Computed values

PBEsol gives the (10-13) face of Ti2CSb [P63/mmc] an electron work function of 4.34 eV.
r2SCAN predicts that the (112) face of Ta2B (tantalum boride) [I4/m] has an electron work function of 3.45 eV.
r2SCAN gives the (001) face of Hf8C2O [C2/m] an electron work function of 4.00 eV.
r2SCAN+rVV10 gives the (110) face of CuHg2Te3 (copper mercury telluride) [Imm2] an electron work function of 4.89 eV.